dissociation of adsorbed ZnCl<sub>2</sub> into adsorbed ZnCl and Cl on Ir(111); rev-vdW-DF2 (remark: this method missed its lab check); transition-state energy relative to the adsorbed reactant: 0.14 eV; transition-state energy referenced to the vapor-phase reactant: -1.61 eV
fragmentation of surface-bound RhCl(CO)<sub>2</sub> into surface-bound RhCl(CO) and CO on the (111) face of rhodium initially covered by 7.9 CO/nm², slab area 1.01 × 10⁻¹⁴ cm² per cell; rev-vdW-DF2 (remark: this method missed its lab check on clean surfaces' barriers; an adsorbed state may be short-lived); transition-state energy relative to the adsorbed reactant: 0.34 eV
the reaction MoO2Br2* → MoOBr2* + O* on Si-terminated hexagonal MoSi2(10-11); RPBE//rev-vdW-DF2; transition-state energy relative to the adsorbed reactant: 0.66 eV; transition-state energy referenced to the vapor-phase reactant: -0.94 eV
COH* dissociation into OH* and C* on the Si-terminated IrSi(011) surface (lattice parameters b < a < c); rev-vdW-DF2 (remark: this method missed its lab check); transition-state energy relative to the adsorbed reactant: 0.96 eV
the reaction CH3Cl* → CH3* + Cl* on Ni/Si-terminated NiSi(111); RPBE//rev-vdW-DF2 (remark: the reactant is unbound in this method, so this means little); transition-state energy relative to the adsorbed reactant: 0.46 eV
dissociation of adsorbed CH<sub>2</sub>NH into adsorbed CHNH and H on Ni(111); RPBE//rev-vdW-DF2; transition-state energy relative to the adsorbed reactant: 0.32 eV; transition-state energy referenced to the vapor-phase reactant: -0.08 eV
CH* dissociation to C* and H* on the Al/Ni termination of NiAl(110); r2SCAN+rVV10//rev-vdW-DF2 (remark: the same calculation in rev-vdW-DF2 missed its lab check); transition-state energy relative to the adsorbed reactant: 1.10 eV
the reaction Pt(CH3)2(Cp)* → Pt(CH3)2* + (Cp)* on Si-terminated PtSi(011) (axes b < a < c); optB88-vdW//rev-vdW-DF2 (remark: the same calculation in rev-vdW-DF2 missed its lab check; the barrier may be far too high, as the path may not begin at the reactant's lowest pose); transition-state energy relative to the adsorbed reactant: 0.32 eV
SiCl<sub>3</sub>I* -> SiCl<sub>2</sub>I* + Cl* on RhSi(011) with the MnP structure, Si-terminated, in the b < a < c setting; r2SCAN+rVV10//rev-vdW-DF2 (remark: the same calculation in rev-vdW-DF2 missed its lab check; further bonds break past the saddle); transition-state energy relative to the adsorbed reactant: 0.47 eV; transition-state energy referenced to the vapor-phase reactant: -0.25 eV
reaction Ta((CH3)3CN)(N(CH3)2)2N* → Ta((CH3)3CN)(N(CH3)2)N* + N(CH3)2* on N-terminated ε-TaN(10-11); optB88-vdW//rev-vdW-DF2 (remark: the same calculation in rev-vdW-DF2 missed its lab check); transition-state energy relative to the adsorbed reactant: 0.39 eV
reaction (EtCp)* → cyclo[C(CHCH3)CHCHCHCH]* + H* on Si-terminated CoSi2(111); RPBE//rev-vdW-DF2 (remark: the barrier may be too low, as DFT didn't follow the whole path); transition-state energy relative to the adsorbed reactant: 1.12 eV
dissociation of adsorbed MoO<sub>2</sub>Cl into adsorbed MoO<sub>2</sub> and Cl on Mo(110); RPBE//rev-vdW-DF2 (remark: the saddle is mainly another motion than the bond's breaking); transition-state energy relative to the adsorbed reactant: 0.13 eV
reaction Co(iPr-amd)2* → Co(CH3CH(CH2)NC(CH3)NCH(CH3)CH3)(iPr-amd)* + H* on Al/Co-terminated CoAl(110), iPr-amd: N,N'-diisopropylacetamidinate; optB88-vdW//rev-vdW-DF2 (remark: the same calculation in rev-vdW-DF2 missed its lab check; the program warned about an electronic state); transition-state energy relative to the adsorbed reactant: 0.77 eV
Ta(C<sub>2</sub>H<sub>5</sub>)I<sub>4</sub>* → Ta(C<sub>2</sub>H<sub>4</sub>)I<sub>4</sub>* + H* on the Al-terminated Al<sub>3</sub>Ta(110) surface; rev-vdW-DF2 (remark: this method missed its lab check); transition-state energy relative to the adsorbed reactant: 1.37 eV
the reaction CC(O)O* → CO2* + C* on Ru(10-15); r2SCAN+rVV10//rev-vdW-DF2 (remark: the same calculation in rev-vdW-DF2 missed its lab check); transition-state energy relative to the adsorbed reactant: 1.11 eV
bond scission of adsorbed SiFCH<sub>3</sub> that gives CH<sub>3</sub>* and SiF* on the Si-terminated (111) surface of NiSi<sub>2</sub>; r2SCAN+rVV10//rev-vdW-DF2 (remark: the same calculation in rev-vdW-DF2 missed its lab check); transition-state energy relative to the adsorbed reactant: 1.23 eV
the reaction CH2CN* → CHCN* + H* on Co(0001); rev-vdW-DF2 (remark: this method missed its lab check); transition-state energy relative to the adsorbed reactant: 0.84 eV
the reaction Ni(iPr-amd)2* → Ni(iPr-amd)* + iPr-amd* on Ni-terminated δ-Ni2Si(100) (axes b < a < c), iPr-amd: N,N'-diisopropylacetamidinate; rev-vdW-DF2 (remark: this method missed its lab check; DFT didn't follow the whole path); transition-state energy relative to the adsorbed reactant: 0.59 eV; transition-state energy referenced to the vapor-phase reactant: -2.61 eV
dissociation of adsorbed CH<sub>2</sub>NH<sub>2</sub> into adsorbed CH<sub>2</sub> and NH<sub>2</sub> on the Si-terminated C54 TiSi<sub>2</sub>(111) surface; r2SCAN+rVV10//rev-vdW-DF2 (remark: the same calculation in rev-vdW-DF2 missed its lab check); transition-state energy relative to the adsorbed reactant: 1.28 eV
the reaction Si3H8* → SiH3SiH2SiH2* + H* on Si-terminated NbSi2(10-12); r2SCAN+rVV10//rev-vdW-DF2 (remark: the same calculation in rev-vdW-DF2 missed its lab check; it probably has a faster way to split); transition-state energy relative to the adsorbed reactant: 0.04 eV; transition-state energy referenced to the vapor-phase reactant: -1.55 eV
reaction Cu(iPr-amd)* → Cu* + iPr-amd* on Al-terminated θ-CuAl2(001) precovered with 15.9 Al per nm², 1.83 nm² cell, iPr-amd: N,N'-diisopropylacetamidinate; r2SCAN+rVV10//rev-vdW-DF2 (remark: the same calculation in rev-vdW-DF2 missed its lab check on clean surfaces' barriers; the barrier may be too high, as the path starts above the reactants' lowest state; the saddle has no imaginary mode on a rigid slab); transition-state energy relative to the adsorbed reactant: 0.46 eV; transition-state energy referenced to the vapor-phase reactant: -4.72 eV; E<sub>TS</sub>(covered) − E<sub>TS</sub>(clean), both relative to the gas phase: -0.78 eV
the reaction CH3C(O)NCH* → CH3C(O)NC* + H* on Cu(111); rev-vdW-DF2 (remark: this method missed its lab check); transition-state energy relative to the adsorbed reactant: 0.82 eV
the reaction SiCl2OCH3* → CH3O* + SiCl2* on Si-terminated TaSi2(10-12); optB88-vdW//rev-vdW-DF2 (remark: the same calculation in rev-vdW-DF2 missed its lab check); transition-state energy relative to the adsorbed reactant: 0.40 eV
the reaction Al(CH3CH(CH3)O)* → Al* + CH3CH(CH3)O* on Al-terminated γ-TiAl(110); rev-vdW-DF2 (remark: this method missed its lab check; the saddle has no imaginary mode on a rigid slab); transition-state energy relative to the adsorbed reactant: 0.72 eV
BO* → B* + O* on Al-terminated RuAl(100); r2SCAN+rVV10//rev-vdW-DF2 (remark: the same calculation in rev-vdW-DF2 missed its lab check); transition-state energy relative to the adsorbed reactant: 2.17 eV